{"compound": "monoclinic MnFe2SnC", "space_group": "C2/m, monoclinic", "method": "r2SCAN", "remark": "metallic, and in good metals electrons carry most of the heat", "ratio of bulk to shear moduli (K/G)": 1.68, "longitudinal sound velocity [km/s]": 5.45, "transverse acoustic velocity [km/s]": 3.14, "mean sound speed [km/s]": 3.49, "characteristic Debye temperature Θ [K]": 446, "minimum phonon thermal conductivity [W/m·K]": 1.2}